gas-phase reaction HfI4 + SiF(OH)(OSiH3)2 → Hf(OSiF(OSiH3)2)I3 + HI, second reactant: a molecular model of a silanol beside a fluoride; surface modeled: silica by PBE0-D3(BJ)//ωB97X-D3(BJ) (remark: not checked against measurements) → ΔH of reaction at 298 K -26.7 kJ mol⁻¹
silyl-transfer reaction SiH3N(CH3)2 + SiH2Cl2 → CH3N(CH3)SiH2SiHCl2 + H2 in the gas phase by CCSD(T)//ωB97X-D3(BJ) (remark: not checked against measurements) → ΔH of reaction at 298 K 11.7 kJ mol⁻¹